Calculated properties

r²SCAN+rVV10 gives Al₄InSb₅ [Imm2] a shear modulus of 30 GPa and a Young's modulus of 76 GPa.